Computed values

| Crystal | Space group | System | Functional | Formation enthalpy [eV per atom] |
|---|---|---|---|---|
| W2SeS3 | P-6m2, no. 187 | - | r2SCAN+rVV10 | -0.83 |
| NiCoTe4 | C2/m, no. 12 | - | r2SCAN+rVV10 | -0.22 |
| HfSiSe | P4/nmm, no. 129 | - | r2SCAN+rVV10 | -1.13 |
| Ta2.25Nb0.75B2 | P4/mbm, no. 127 | random solid solution | r²SCAN | -0.73 |
| Cu0.625Ag0.375GaS2 | I-42d | random alloy | r²SCAN | -0.67 |
| Y3RuI3 | P2_1/m, no. 11 | - | r2SCAN+rVV10 | -1.14 |
| Bi2TeSeI2 | Pm, no. 6 | - | r2SCAN+rVV10 | -0.44 |
| Pb0.733Cr0.267Te | Fm-3m, no. 225 | random solid solution | r2SCAN+rVV10 | -0.39 |